HoPo in I4/mmm, #139, +3% equibiaxial strain in (001), other strain components zero by LDA => magnetic moment 0.00 μB/atom